Compound  Case  Functional  Remark  E(host + gas) − E(host) − E(free gas) at the most stable site (median of 5 cells) [eV]
amorphous-phase SiO<sub>2</sub>  one NH3 molecule  rev-vdW-DF2 on r²SCAN+rVV10 geometries  not checked against measurements; a learned potential made the glass  -0.74